We ran r2SCAN meta-GGA on Re3Nb2Ta(110) (space group Pm, No. 6) and found that its E_surf is 3.0 J/m².

When the (101) surface of Li2BaTiSe4 (space group I-42m) is calculated with r²SCAN+rVV10, the E_surf is 0.6 J/m².